{"compound": "CaLaY2Te4", "space_group": "P2/m", "system": "-0.8% uniaxial strain along [001]", "method": "HSE06", "density of states within about 0.2 eV of the Fermi level [states/eV per atom]": 0.447}
{"compound": "C5FeO5", "space_group": "C2/c", "system": "+2.4% biaxial strain in the (100) plane", "method": "MN12-SX", "calculated smallest direct gap [eV]": 4.863}
{"compound": "V2WMo2", "space_group": "R-3m", "method": "LDA", "remark": "doubtful: it includes the strain energy of another functional's geometry", "formation energy [eV/atom]": -0.11}
{"compound": "ordered Ba0.8Ca0.2O", "space_group": "I4/m", "method": "r²SCAN", "volume [Å³/atom]": 19.8}
{"compound": "ScPd2Ni", "space_group": "P4/mmm", "system": "spins alternating (001) planes", "method": "PBEsol", "lattice constant a [Å]": 3.906, "lattice constant c [Å]": 3.763, "density [g/cm³]": 9.156, "mean distance to the nearest neighbour [Å]": 2.712}
{"compound": "C20H14N4", "space_group": "P-1", "method": "vdW-DF2", "remark": "doubtful", "hole mass (harmonic mean over directions) [m_e]": 2.591}
{"compound": "tellurium", "space_group": "P3121", "system": "+1.8% shear strain between [11-20] and [1-100]", "method": "r²SCAN", "energy relative to the unstrained cell [meV/atom]": 0.280, "shear stress [GPa]": 0.137}
{"compound": "InGaAl3P5", "space_group": "R3m", "method": "LDA", "calculated band gap [eV]": 1.05}
{"compound": "Cs2CaZn2S4", "space_group": "C2/m", "system": "on the lattice of Cs2CaCd2S4", "method": "evGW0@PBEsol", "calculated smallest direct gap [eV]": 3.817}
{"compound": "neptunium trihydride", "space_group": "P-3m1", "method": "MACE-MPA-0 (machine-learned potential)", "remark": "doubtful", "formation energy [eV/atom]": -0.30}
{"compound": "C2H8MgN2O4S2", "space_group": "P21/c", "system": "at 8 GPa", "method": "r²SCAN+D3(BJ)", "remark": "doubtful", "hole mass (harmonic mean over directions) [m_e]": 3.213}
{"compound": "MoRuCo", "space_group": "Amm2", "system": "+1% biaxial strain in the (001) plane, other dimensions held", "method": "LDA", "density of states within about 0.2 eV of the Fermi level [states/eV per atom]": 1.052}
{"compound": "CsBaP", "space_group": "F-43m", "method": "PBEsol", "remark": "doubtful: two programs disagree under PBEsol", "refractive index at 193 nm": 0.732, "extinction coefficient at 193 nm": 1.530}
{"compound": "Co2Pd", "space_group": "P-3m1", "method": "PBEsol", "formation energy [eV/atom]": 0.09}
{"compound": "MoCrIr6", "space_group": "P4/mmm", "method": "PBEsol", "lattice constant a [Å]": 5.400, "lattice constant c [Å]": 3.819, "density [g/cm³]": 19.41, "mean distance to the nearest neighbour [Å]": 2.692, "shortest distance from Mo to its first shell of neighbours [Å]": 2.700, "longest distance from Mo to its first shell of neighbours [Å]": 2.707}
{"compound": "SnGe3Se2Te2", "space_group": "R3m", "system": "-2.25% uniaxial strain along [1-100]", "method": "HSE06", "calculated smallest direct gap [eV]": 0.723}
{"compound": "BaInGaO4", "space_group": "Imma", "method": "r²SCAN", "formation energy [eV/atom]": -2.13}
{"compound": "Cs2SI2Br4", "space_group": "I4/mmm", "method": "PET-MAD-S 1.6 (machine-learned potential)", "formation energy [eV/atom]": -1.03}
{"compound": "V2Sn3Se10", "space_group": "P-3m1", "system": "at 4 GPa", "method": "LDA", "net magnetic moment [μB/atom]": 0.15}
{"compound": "Li2YSbS4", "space_group": "I-4m2", "method": "HSE06", "calculated band gap [eV]": 0.31}
{"compound": "Si2HCl5", "space_group": "P21/c", "system": "at 0.5 GPa", "method": "HSE06+D3(BJ)", "volume [Å³/atom]": 24.5}
{"compound": "C16H8F6O6S2", "space_group": "P-1", "system": "at 6 GPa", "method": "r²SCAN+D3(BJ)", "remark": "doubtful: the cell isn't fully relaxed", "calculated smallest direct gap [eV]": 1.612}
{"compound": "Hf2Sc4CuAu", "space_group": "Pmmm", "method": "r²SCAN", "volume [Å³/atom]": 20.8}
{"compound": "MgSc2HfO6", "space_group": "R3", "method": "SCAN", "formation energy [eV/atom]": -3.72}
{"compound": "NaAgMnTe2", "space_group": "Cm", "system": "at 1.5 GPa", "method": "OFR2", "largest spin moment on one atom [μB]": 4.229}
{"compound": "C54H58Ge2", "space_group": "P-1", "method": "PET-OMAD-S+D3(BJ) (machine-learned potential)", "remark": "doubtful: the cell is unstable against strain in DFT", "shear modulus (Hill average) [GPa]": 4.93, "Young's modulus (Hill average) [GPa]": 12.78, "Poisson's ratio (Hill average)": 0.296}
{"compound": "Mn2CuC", "space_group": "R-3m", "method": "AM05", "density of states within about 0.2 eV of the Fermi level [states/eV per atom]": 0.606, "mean Fermi velocity [10⁵ m/s]": 2.803, "spin polarisation near the Fermi level [%]": -10.83, "largest spin moment on one atom [μB]": 2.429}
{"compound": "ordered CdSe0.75Te0.25", "space_group": "R3m", "method": "GW (G0W0@r²SCAN)", "calculated smallest direct gap [eV]": 1.022}
{"compound": "In3Al3N2As4", "space_group": "P3m1", "method": "r²SCAN", "formation energy [eV/atom]": -0.25}
{"compound": "rock-salt SrO", "space_group": "Fm-3m", "method": "revTPSS", "hole mass (harmonic mean over directions) [m_e]": 0.825}
{"compound": "ordered Ga0.2Al0.8As", "space_group": "I-4m2", "method": "mTASK", "remark": "doubtful", "mean electron effective mass [m_e]": 0.27}
{"compound": "VMnPd6", "space_group": "P4/mmm", "system": "at 10 GPa", "method": "PBEsol", "bulk modulus [GPa]": 250}